diamond cubic Si (space group Fd-3m), pair made of a B substitutional and the Mn interstitial, charge state +1, C_3v symmetry by r2SCAN => mean bond length d_B–Si from the defect B to its 4 nearest Si atoms (64-atom host supercell, 1×1×1 k-mesh) 2.157 Å, total spin moment m<sub>spin</sub> 5 μ_B